DFT results

Q: What does r2SCAN+rVV10 give for Cs4Pm3BiS8 in R-3m (remark: 4f levels left out)?
A: The computed bandgap is 2.41 eV.

Q: What does r2SCAN+rVV10 shifted to the HSE06 gap give for Cs2Pd3Te4 in Fmmm?
A: The refractive index along the a axis at 589 nm is 4.67, the refractive index for 589 nm light polarised parallel to the b-axis is 4.50 and the c-axis refractive index at 589 nm is 3.92.

Q: What does r2SCAN give for AuCu3-type PuPd3?
A: The Pu–Pd nearest-neighbor distance is 2.93 Å.

Task: estimate the r2SCAN result for BaAuAlSn2 in I4mm (remark: metallic, and in good metals electrons carry most of the heat).
Answer: B/G 2.15, compressional wave velocity 3.57 km s⁻¹, shear wave velocity 1.91 km s⁻¹, average sound velocity 2.14 km s⁻¹, T_Debye 214 K and minimum lattice thermal conductivity κ_min 0.46 W m⁻¹ K⁻¹

Task: estimate the r2SCAN result for Ba2Pt4In3Bi in P-4m2.
Answer: volumetric mass density 10.7 g/cm3

Q: What does r2SCAN+rVV10 give for barium hydrosulfide in P-3m1?
A: The unsigned quadrupole coupling constant (QCC) of H is 0.157 MHz, the frequency of the uppermost H NQR line is 0.118 MHz, the EFG Vzz (S) is 16.8 ×10²¹ V/m², the electric field gradient asymmetry η at the sulfur nucleus is 0.00, the unsigned quadrupole coupling constant (QCC) of S is 28.2 MHz and the frequency of the uppermost S NQR line is 14.1 MHz.

Task: estimate the r2SCAN+rVV10 result for K(H2SeO3)(HSeO3) in P2_1/c.
Answer: B/G 1.41, compressional wave velocity 3.67 km s⁻¹, shear wave velocity 2.22 km s⁻¹, average sound velocity 2.45 km s⁻¹, T_Debye 313 K and minimum lattice thermal conductivity κ_min 0.83 W m⁻¹ K⁻¹

Q: What does r2SCAN give for the 99Ru Mössbauer spectrum of FeRu2Ir3 in P21/m?
A: The mean isomer shift δ with respect to metallic ruthenium is -0.10 mm/s.

Task: estimate the r2SCAN result for Nb2Rh2GaBi in I-42d.
Answer: effective mass of holes in the a–b plane 0.52 m_e and c-axis hole effective mass 1.9 m_e

Q: What does r2SCAN give for BaSrZr2O6 in P4/mmm?
A: The elastic tensor component C11 is 329 GPa, the elastic tensor component C12 is 83.6 GPa, the elastic tensor component C13 is 81.6 GPa, the elastic tensor component C33 is 329 GPa, the elastic tensor component C44 is 82.6 GPa and the elastic tensor component C66 is 85.8 GPa.

Q: What does r2SCAN give for Y8CoCu2 in C2/m?
A: The ωp is 1.86 eV, the √⟨v_F²⟩ is 2.29 ×10⁵ m/s, the resistivity–mean free path product (ρλ) is 34.6 ×10⁻¹⁶ Ω m², the lowest free-carrier plasma energy is 1.60 eV, the largest principal value of ωp is 1.99 eV and the resistivity × MFP along the best axis is 29.1 ×10⁻¹⁶ Ω m².

Q: What does r2SCAN give for Hf2CS in R3m?
A: The interband imaginary permittivity ε″ at 0.5 eV is 15, the interband imaginary permittivity ε″ at 0.75 eV is 28, the interband imaginary permittivity ε″ at 1 eV is 42, the interband imaginary permittivity ε″ at 1.25 eV is 31, the interband imaginary permittivity ε″ at 1.5 eV is 23 and the interband imaginary permittivity ε″ at 2 eV is 14.